tetragonal Ag2AlBTe4 [I-4] (temperature: 900, bands: hse06, carriers: electrons, doping: 19) was studied in phonons at Γ and the response to a field (r2SCAN), where its static permittivity entered in the AMSET transport calculation equals 10.5 and its effective polar optical phonon energy equals 22 meV.
cubic TiFeCoAl [F-43m] (temperature: 300, bands: hse06, carriers: holes, doping: 19) was studied in phonons at Γ and the response to a field (r2SCAN), where its static permittivity entered in the AMSET transport calculation equals 53.0 and its effective polar optical phonon energy equals 45 meV.
monoclinic Pd3TeO6 [C2/m] (temperature: 900, bands: hse06, carriers: electrons, doping: 19) was studied in phonons at Γ and the response to a field (r2SCAN), where its static permittivity entered in the AMSET transport calculation equals 12.0 and its effective polar optical phonon energy equals 45 meV.
NaSn3P3 [Pmc21] (temperature: 300, bands: hse06, carriers: holes, doping: 19) was studied in phonons at Γ and the response to a field (r2SCAN), where its static permittivity entered in the AMSET transport calculation equals 12.4 and its effective polar optical phonon energy equals 26 meV.
Within phonons at Γ and the response to a field (r2SCAN+rVV10), In2Te3S2 [C2/m] (temperature: 300, bands: hse06, carriers: electrons, doping: 19) is found to have a static permittivity entered in the AMSET transport calculation of 24.6 and an effective polar optical phonon energy of 21 meV.
Within phonons at Γ and the response to a field (r2SCAN), monoclinic AgCu2Sc3Se6 [C2/m] is found to have a static permittivity entered in the AMSET transport calculation of 20.3 and an effective polar optical phonon energy of 28 meV.